- C5MoTi4 (R-3m), B_C (site 1 of 3), substitution level 1/20: BEEF-vdW density of states within about 0.4 eV of the Fermi level 0.280 states/eV per atom
- rock-salt AlP (Fm-3m): HSE06 computed band gap 0.00 eV [measured: AlP (F-43m): band gap 2.42 eV (298 K)]
- CrCo3 (P63/mmc): PBEsol (remark: doubtful) density of states within about 0.2 eV of the Fermi level 0.866 states/eV per atom, spin polarisation near the Fermi level -11.75 %, largest spin moment on one atom 0.802 μB
- Ti4MoSi3 (Cmmm): r2SCAN density of states within about 0.4 eV of the Fermi level 0.733 states/eV per atom
- AsO8PSc2 (Cmmm): r2SCAN volume 10.1 Å³/atom
- kesterite Cu2GeS4Zn, Ta_Cu (site 1 of 2), substitution level 1/10: AM05 (remark: doubtful: the moment doesn't fit the electron count, so bands are partly filled on this k-mesh) computed gap between filled and empty levels 0.000 eV
- GaIn2Mg5 (1 0 0) surface (I4/mmm), 11.1 Å slab: r2SCAN surface energy 0.69 J/m2
- Mo3S4TaTe4 (Pm), I_Te (site 3 of 4), substitution level 1/8: r2SCAN density of states within about 0.4 eV of the Fermi level 0.230 states/eV per atom
- Ag2Au3Ba3 (P2_1/m), In_Ag, substitution level 1/8: MS-B86bl (remark: doubtful: it includes the strain energy of another functional's geometry) substitution energy -0.11 eV
- CdGa2HfO6 (P-3m1), (11-20) surface, 3.4 Å film: PBEsol ionization potential 6.70 eV
- delta-WN (P-6m2), La substituting for W, 1 in 18: r2SCAN (remark: doubtful) substitution energy -1.38 eV
- HfNb2Se6, Ta_Nb in a sheet, substitution level 1/6: r2SCAN (remark: doubtful: the cells may differ in a second way, such as a distortion that only some of them made, so their differences needn't come from the stated change) density of states within about 0.4 eV of the Fermi level 0.295 states/eV per atom
- HgSSe2Zn2 (Cm): HISS computed smallest direct gap 1.802 eV, hole mass (harmonic mean over directions) 0.327 m_e
- Co5MnTi4 (P4/mmm): r2SCAN bulk modulus 160 GPa
- Nb2W8Mo (C2/m), (001) surface, 13.7 Å film: rev-vdW-DF2 work function 4.12 eV
- Li2ZnSnS4 (Pc), Au substituting for Zn, 25% Au: HSE06 lattice constant a 6.439 Å, lattice constant b 6.726 Å, lattice constant c 10.26 Å, mean distance from the doped site to its 4 nearest neighbours 2.476 Å, change in volume per atom 0.864 %
- Ag3Ga2 (10-11) surface (R-3), 12.0 Å slab: MS-PBEl (remark: doubtful) density of states within about 0.2 eV of the Fermi level 0.297 states/eV per atom
- Br2Cs (1 1 0) surface (I4/mmm), 10.3 Å slab: PBEsol surface energy 0.08 J/m2
- Bi2CaF8, thin (100)-oriented layer, thickness: approx. 8 Å, indexing: ordered cell, substitution: Cl for outermost F: LDA ionization potential 5.58 eV
- Hg3MgS4 (P-43m): r2SCAN+SOC computed widest gap near the Fermi level 0.751 eV, computed gap between filled and empty levels 0.751 eV
- Cd6STe5 (P3m1), Ag_Cd (site 4 of 6), substitution level 1/18: HSE06 computed gap between filled and empty levels 0.000 eV
- Ga2InO6Sc (C2/c): r2SCAN density 5.411 g/cm³, mean distance to the nearest neighbour 1.896 Å, lattice constant a 9.867 Å, lattice constant b 9.214 Å, lattice constant c 5.426 Å, β of the conventional cell 100.4 °
- Au2GaTe3 (Cc): r2SCAN computed band gap 0.00 eV
- Ba2HfSe4 (1 0 0) surface (I4/mmm), 5.1 Å slab: PBEsol electron affinity 3.15 eV
- Cd2HgSeTe2 (Cmc21): HSE06 computed smallest direct gap 0.955 eV, hole mass (harmonic mean over directions) 0.230 m_e
- Al2CuYZn (I4mm), neutral V_Zn, 25 atoms per supercell: BLYP (remark: doubtful: the average over energy may be far from the value at the Fermi level itself, and can even change the other way) density of states within about 0.4 eV of the Fermi level 0.466 states/eV per atom
- MoNi3P3W2 (Amm2): PBEsol volume 12.0 Å³/atom
- 9R-BaO3Ru (R-3m), Rb_Ba (site 2 of 2), substitution level 1/6: r2SCAN+SOC density of states within about 0.4 eV of the Fermi level 0.582 states/eV per atom
- Br6Cs2Np (1 1 1) surface (Fm-3m), 12.7 Å slab: HISS magnetic moment 0.33 μB/atom
- Ti2Zr2MoC5 (R3m), neutral Zr-on-Ti antisite (site 2 of 2), 40-atom cell, from the pure elements: r2SCAN formation energy 0.04 eV
- As2BaPt2 (1 0 0) surface (I4/mmm), 8.9 Å slab: r2SCAN (remark: doubtful) density of states within about 0.2 eV of the Fermi level 0.282 states/eV per atom
- V5GaGe2 (I4/mcm): r2SCAN lattice constant a 9.549 Å, lattice constant c 4.785 Å, density 7.151 g/cm³, mean distance to the nearest neighbour 2.483 Å, shortest distance between two atoms 2.392 Å